First-principles data

At the rVV10 level, ZnSn2O3 (Pmn21) shows a bulk modulus K of 25 GPa.
At the GAM level, a neutral vacant Pd site (site 1 of 5) in InPd14Mg (P4/mmm) (32-atom cell, from the pure elements) (remark: doubtful: it includes the strain energy of another functional's geometry) shows a formation energy of 1.3 eV.
According to r2SCAN+rVV10, the (10-10) surface of Y3IrNi2Al3 (P-62m) (6.0 Å film) has a N(E) within ~0.2 eV of EF of 0.710 states/eV per atom.
According to HSE06, Hg substituting for Ga in Sc2Ag3Ga2 (C2/m) (1 in 8) has a N(E) within ~0.4 eV of EF of 0.459 states/eV per atom.
At the PBEsol level, Cu-site Zn in CuHf3 (P4/mmm) (1 in 8) shows an energy of substitution of 0.0 eV.
At the r2SCAN+SOC level, the (10-10) surface of Sc4PtCu2Ga (R-3m) (5.3 Å film) (remark: doubtful: it includes the strain energy of another functional's geometry) shows a surface energy γ of 1.6 J/m2.
At the PBEsol level, a neutral W vacancy (site 1 of 2) in W2Mo3AlN6 (P3m1) (48-atom cell, from the pure elements) shows a formation energy of 1.2 eV.
According to r2SCAN, Ba-site Cs (12-fold site) in Ta2Ba2O7 (Cmcm) (1 in 8) has an energy of substitution of 6.0 eV.
At the HISS level, Cr-site Ti in Cr4MnMgSe8 (I-4m2) (1 in 8) shows a calculated HOMO-LUMO gap of 1.576 eV, a M_tot per cell of 32 Bohr magnetons and a highest spin moment of any atom of 4.567 Bohr magnetons.
At the r2SCAN level, Cu6NiRh (P4/mmm) shows a N(E) within ~0.4 eV of EF of 0.744 states/eV per atom.
According to HSE06, a neutral In antisite on the P site in GaIn2P2As (P-3m1) (24-atom cell, from the pure elements) (remark: doubtful: it includes the strain energy of another functional's geometry) has a formation energy of 0.3 eV.
At the r2SCAN+SOC level, the (110) surface of Y5Au4Al (P4/mmm) (7.5 Å film) (remark: doubtful) shows a N(E) within ~0.2 eV of EF of 0.704 states/eV per atom.
At the PET-OMAD-S (machine-learned potential) level, InGa3Al2N6 (C2) shows a Debye temperature derived from elastic moduli of 592.4 K.
At the LDA level, the (001) surface of ZrTiPd (P4/nmm) (10.5 Å film) shows a vacuum work function of 4.3 eV.
According to HSE06, the (11-20) surface of Ti2V2C3N (R-3m) (4.4 Å film) (remark: doubtful: it includes the strain energy of another functional's geometry) has a surface energy γ of 3.5 J/m2.
At the MACE-MPA-0 (machine-learned potential) level, Mg substituting for Ti in Ti2MoCu (P4/mmm) (1 in 16) shows an energy of substitution of 0.9 eV.